DFT results

crystal	space group	case	theory	result
MoTaZr	Cmmm, orthorhombic	1:1 superlattice	PBE	average distance d_avg from Zr to the 14 nearest atoms 3.132 Å
Ge2Si2TaZr	P2, monoclinic	2:2 superlattice	PBE	average distance d_avg from Zr to the 14 nearest atoms 2.989 Å; average distance d_avg from Ta to the 14 nearest atoms 2.970 Å